[r2SCAN on rescaled PBEsol geometries] Pt [Fm3̄m], free-standing 0.42 nm thick (110) film, 3 atomic layers, 300 K, current along [001] (remark: not checked against measurements): ballistic conductance per unit width G/W = 7.79 G₀/nm, conductance per unit cross-section in the ballistic limit = 1.44 ×10¹⁵ S/m², ratio of ballistic conductance per cross-sectional area to that of the bulk = 0.698, conductivity ratio σ/σ_bulk assuming equal, constant relaxation times = 0.638, percentage of ballistic conductance carried by majority-spin electrons = 44 %
[r²SCAN] Al [Fm3̄m], free-standing 1.84 nm thick (111) film, 8 atomic layers, 300 K, current along [1-21] (remark: not checked against measurements): ballistic Landauer conductance per unit width at μ − E_F = -0.2 eV = 28.5 G₀/nm, ballistic Landauer conductance per unit width at μ − E_F = -0.1 eV = 27.9 G₀/nm, ballistic Landauer conductance per unit width at μ − E_F = +0.1 eV = 26.9 G₀/nm, ballistic Landauer conductance per unit width at μ − E_F = +0.2 eV = 27.7 G₀/nm
[RPBE on rescaled PBEsol geometries] Co [Fm-3m], free-standing 0.8 nm thick (111) film, 4 atomic layers, 300 K, current along [1-21] (remark: not checked against measurements; a lower magnetic state may have been missed): ballistic conductance per unit width G/W = 11.7 G₀/nm, conductance per unit cross-section in the ballistic limit = 1.10 ×10¹⁵ S/m², ratio of ballistic conductance per cross-sectional area to that of the bulk = 0.692, conductivity ratio σ/σ_bulk assuming equal, constant relaxation times = 0.878, percentage of ballistic conductance carried by majority-spin electrons = 45 %
[RPBE on rescaled r2SCAN geometries] Ta [Im3̄m], free-standing 1.16 nm thick (100) film, 7 atomic layers, 300 K, current along [001] (remark: not checked against measurements): ballistic conductance per unit width G/W = 15.3 G₀/nm, conductance per unit cross-section in the ballistic limit = 1.01 ×10¹⁵ S/m², ratio of ballistic conductance per cross-sectional area to that of the bulk = 0.582, conductivity ratio σ/σ_bulk assuming equal, constant relaxation times = 0.466
[r²SCAN] RuAl [Pm3̄m], free-standing 0.63 nm thick (110) film, 3 atomic layers, with 7.9 H atoms/nm² adsorbed in an ordered layer on the top face, 300 K, current along [1-10] (remark: not checked against measurements; magnetic here, unlike the bulk, perhaps spuriously; functionals differ widely on its moments): ballistic Landauer conductance per unit width at μ − E_F = -0.2 eV = 6.41 G₀/nm, ballistic Landauer conductance per unit width at μ − E_F = -0.1 eV = 5.84 G₀/nm, ballistic Landauer conductance per unit width at μ − E_F = +0.1 eV = 5.55 G₀/nm, ballistic Landauer conductance per unit width at μ − E_F = +0.2 eV = 5.76 G₀/nm
[r²SCAN] CoSi₂ [Fm3̄m], free-standing 3.07 nm thick (111) film, 30 atomic layers, both faces Si-terminated and cut 0.77 Å above the next Co layer, with 8.2 H atoms/nm² adsorbed in an ordered layer on the top face, 300 K, current along [10-1] (remark: not checked against measurements): ballistic Landauer conductance per unit width at μ − E_F = -0.2 eV = 29.8 G₀/nm, ballistic Landauer conductance per unit width at μ − E_F = -0.1 eV = 28.5 G₀/nm, ballistic Landauer conductance per unit width at μ − E_F = +0.1 eV = 27.0 G₀/nm, ballistic Landauer conductance per unit width at μ − E_F = +0.2 eV = 25.1 G₀/nm
[PBEsol + non-self-consistent spin-orbit coupling on rescaled r2SCAN geometries] Mo₃Si [Pm3̄n], free-standing 0.43 nm thick (110) film, 5 atomic layers, both faces Si-terminated, 300 K, current along [001] (remark: not checked against measurements): ballistic conductance per unit width G/W = 3.14 G₀/nm, conductance per unit cross-section in the ballistic limit = 0.567 ×10¹⁵ S/m², ratio of ballistic conductance per cross-sectional area to that of the bulk = 0.704, conductivity ratio σ/σ_bulk assuming equal, constant relaxation times = 0.592
[r²SCAN] ZrN [Fm-3m], free-standing 0.4 nm thick (111) film, 3 atomic layers, both faces Zr-terminated, 300 K, current along [1-21] (remark: not checked against measurements; magnetic here, unlike the bulk, perhaps spuriously): ballistic Landauer conductance per unit width at μ − E_F = -0.2 eV = 4.91 G₀/nm, ballistic Landauer conductance per unit width at μ − E_F = -0.1 eV = 5.12 G₀/nm, ballistic Landauer conductance per unit width at μ − E_F = +0.1 eV = 5.82 G₀/nm, ballistic Landauer conductance per unit width at μ − E_F = +0.2 eV = 6.41 G₀/nm
[PBEsol on rescaled r2SCAN geometries] Au [Fm3̄m], free-standing 1.17 nm thick (110) film, 8 atomic layers, 300 K, current along [1-10] (remark: not checked against measurements): ballistic Landauer conductance per unit width at μ − E_F = -0.2 eV = 14.2 G₀/nm, ballistic Landauer conductance per unit width at μ − E_F = -0.1 eV = 14.2 G₀/nm, ballistic Landauer conductance per unit width at μ − E_F = +0.1 eV = 14.1 G₀/nm, ballistic Landauer conductance per unit width at μ − E_F = +0.2 eV = 14.7 G₀/nm
[PBEsol on rescaled r2SCAN geometries] Ir [Fm3̄m], free-standing 1.09 nm thick (110) film, 8 atomic layers, 300 K, current along [001] (remark: not checked against measurements; a lower magnetic state may have been missed; functionals differ widely on its moments): ballistic Landauer conductance per unit width at μ − E_F = -0.2 eV = 16.9 G₀/nm, ballistic Landauer conductance per unit width at μ − E_F = -0.1 eV = 18.0 G₀/nm, ballistic Landauer conductance per unit width at μ − E_F = +0.1 eV = 17.9 G₀/nm, ballistic Landauer conductance per unit width at μ − E_F = +0.2 eV = 19.1 G₀/nm
[r²SCAN] Os [P6₃/mmc], free-standing 0.47 nm thick (10-10) film, 4 atomic layers, both faces Os-terminated and cut 0.79 Å above the next layer, 300 K, current along [1-210] (remark: not checked against measurements): ballistic Landauer conductance per unit width at μ − E_F = -0.2 eV = 8.42 G₀/nm, ballistic Landauer conductance per unit width at μ − E_F = -0.1 eV = 8.37 G₀/nm, ballistic Landauer conductance per unit width at μ − E_F = +0.1 eV = 9.12 G₀/nm, ballistic Landauer conductance per unit width at μ − E_F = +0.2 eV = 8.65 G₀/nm
[RPBE on rescaled r2SCAN geometries] NiAl [Pm3̄m], free-standing 0.74 nm thick (111) film, 9 atomic layers, both faces Al-terminated, with 7.1 H atoms/nm² adsorbed in an ordered layer on the top face, 300 K, current along [1-21] (remark: not checked against measurements): ballistic Landauer conductance per unit width at μ − E_F = -0.2 eV = 8.09 G₀/nm, ballistic Landauer conductance per unit width at μ − E_F = -0.1 eV = 6.93 G₀/nm, ballistic Landauer conductance per unit width at μ − E_F = +0.1 eV = 7.63 G₀/nm, ballistic Landauer conductance per unit width at μ − E_F = +0.2 eV = 7.60 G₀/nm
[PBEsol on rescaled r2SCAN geometries] NbAs [I4₁md], free-standing 1.77 nm thick (001) film, 12 atomic layers, unlike faces with the top one Nb-terminated, with 8.3 O atoms/nm² adsorbed in an ordered layer on the top face, 300 K, current along the more conductive in-plane <100> axis (remark: not checked against measurements): ballistic conductance per unit width G/W = 5.84 G₀/nm, conductance per unit cross-section in the ballistic limit = 0.258 ×10¹⁵ S/m², ratio of ballistic conductance per cross-sectional area to that of the bulk = 4.75, conductivity ratio σ/σ_bulk assuming equal, constant relaxation times = 4.27, ballistic conductance relative to the clean film along the same crystal direction = 0.785
[GGA-PBEsol] CoAl [Pm3̄m], free-standing 1 nm thick (110) film, 5 atomic layers, 300 K, current along [1-10] (remark: not checked against measurements): ballistic conductance per unit width G/W = 6.11 G₀/nm, conductance per unit cross-section in the ballistic limit = 0.475 ×10¹⁵ S/m², ratio of ballistic conductance per cross-sectional area to that of the bulk = 1.09, conductivity ratio σ/σ_bulk assuming equal, constant relaxation times = 0.858
[PBEsol on rescaled r2SCAN geometries] CuAl₂ [I4/mcm], free-standing 0.99 nm thick (110) film, 9 atomic layers, both faces Al-terminated and cut 1.35 Å above the next Al layer, with 4.9 H atoms/nm² adsorbed in an ordered layer on the top face, 300 K, current along [001] (remark: not checked against measurements): ballistic Landauer conductance per unit width at μ − E_F = -0.2 eV = 8.00 G₀/nm, ballistic Landauer conductance per unit width at μ − E_F = -0.1 eV = 8.84 G₀/nm, ballistic Landauer conductance per unit width at μ − E_F = +0.1 eV = 7.50 G₀/nm, ballistic Landauer conductance per unit width at μ − E_F = +0.2 eV = 6.67 G₀/nm
[PBEsol + non-self-consistent spin-orbit coupling on rescaled r2SCAN geometries] W [Im-3m], free-standing 0.67 nm thick (110) film, 3 atomic layers, 300 K, current along [1-1-1] (remark: not checked against measurements): ballistic Landauer conductance per unit width at μ − E_F = -0.2 eV = 12.6 G₀/nm, ballistic Landauer conductance per unit width at μ − E_F = -0.1 eV = 12.3 G₀/nm, ballistic Landauer conductance per unit width at μ − E_F = +0.1 eV = 11.3 G₀/nm, ballistic Landauer conductance per unit width at μ − E_F = +0.2 eV = 11.3 G₀/nm